DFT results

## amorphous HfO₂ surface at a coverage of 6.7 F atoms per nm², surface Hf atom (bonded to 5 O and F, and to C of the adsorbate; 3.3 Å below the adsorbate-free surface's top heavy atom) beside intact adsorbed AlMe3, adsorbed at an areal density of 0.84/nm²
PBEsol ΔSCF on r²SCAN+rVV10 geometries results
remark: its lab check passed, but had no case like this; one small patch, and a learned potential made the glass; the surface is metastable, as it has a lower form; its calibration, in a metal, may not carry over; less sure for a transition metal in a compound
EB(Hf 4f7/2) (adsorbate-free surface E_vac = 0, calibrated to one experimental line): 22.25 eV